Within DFT-r2SCAN, the In<sub>Cd</sub> defect (site 5 of 5) in Zn<sub>5</sub>Cd<sub>5</sub>S<sub>8</sub>Te<sub>2</sub> (P1) (sublattice concentration 1/10) is found to have a lattice constant a of 4.104 Å, a b lattice parameter of 8.193 Å, a c-axis lattice parameter of 14.72 Å, a ⟨d⟩ from the doped site to its 4 NNs of 2.588 Å and a relative change in volume per atom of 0.801 %.

NiPtCoFe (Pmmm) was studied in DFT (LDA), where its density of states N(E) averaged over approximately E<sub>F</sub> ± 0.4 eV equals 0.961 states/eV per atom, its spin polarisation near the Fermi level equals -28.86 % and its maximum site-projected spin moment equals 2.739 μ_B.

Within SOGGA11, the Zn<sub>Cu</sub> defect in CuAuZr (P-6m2) (sublattice concentration 1/12) is found to have a density of states N(E) averaged over approximately E<sub>F</sub> ± 0.4 eV of 0.613 states/eV per atom.

Within BLYP, the (100) face of SrCsCl<sub>3</sub> (P4/mbm) (3.9 Å thick film) is found to have an E<sub>vac</sub> − E<sub>CBM</sub> of 1.31 eV.

The (100) face of GaAg<sub>2</sub>Ca (Pnma) (3.9 Å thick film) was studied in DFT-r2SCAN, where its average nearest-neighbour interatomic distance equals 2.705 Å, its z<sub>max</sub> − z<sub>min</sub> of the slab's atomic positions equals 2.963 Å and its shortest interatomic distance equals 2.610 Å.

The (010) face of Al<sub>4</sub>Ni<sub>2</sub>HfY (Amm2) (8.1 Å thick film) was studied in DFT-r2SCAN, where its specific surface energy equals 1.91 J m⁻².

The (100) face of Ga<sub>3</sub>N<sub>2</sub>P (Imm2) (8.5 Å thick film) was studied in BEEF-vdW, where its computed electronic band gap equals 1.39 eV.

The (100) face of H<sub>2</sub>MnOCl<sub>2</sub> (Pnma) (4.4 Å thick film) was studied in PBEsol+SOC, where its E<sub>vac</sub> − E<sub>CBM</sub> equals 3.61 eV.

Within PET-MAD-S 1.6 (machine-learned potential), IrRhIn2 (Fm-3m) is found to have a minimum optical phonon frequency ω<sub>min</sub> at the Γ point (imaginary modes negative) of 120.4 cm⁻¹.

Within DFT-HSE06, the (10-10) face of Sn<sub>2</sub>InPd<sub>2</sub>Au (P-3m1) (11.9 Å thick film) is found to have a density of states N(E) averaged over approximately E<sub>F</sub> ± 0.2 eV of 0.337 states/eV per atom.

Within DFT-HSE06, the (010) face of GaZnNO (Pmc2<sub>1</sub>) (5.6 Å thick film) is found to have a computed E<sub>g</sub> (direct) of 3.188 eV.

A neutral Fe vacancy in Yb2FeS4 (Fd-3m) (28-atom cell, from the pure elements) was studied in DFT-r2SCAN (remark: doubtful: it includes the strain energy of another functional's geometry), where its energy of formation equals 0.65 eV.

The (110) face of Zn<sub>2</sub>NiFe (P4/mmm) (7.4 Å thick film) was studied in HSE12s, where its total magnetic moment per atom equals 0.90 Bohr magnetons per atom.

Within DFT-r2SCAN, the Zn<sub>Cu</sub><sup>0</sup> defect (site 2 of 2) in AlZnCu<sub>6</sub> (P-6m2) (24-atom simulation cell) is found to have a density of states N(E) averaged over approximately E<sub>F</sub> ± 0.4 eV of 0.286 states/eV per atom.

A neutral Pt interstitial in La6IrCoPt2 (R3) (30-atom cell) was studied in HISS, where its density of states N(E) averaged over approximately E<sub>F</sub> ± 0.4 eV equals 0.594 states/eV per atom.

Within DFT-r2SCAN, perovskite HfSrS<sub>3</sub> (Pnma) is found to have a mean atomic volume of 23.3 A^3/atom.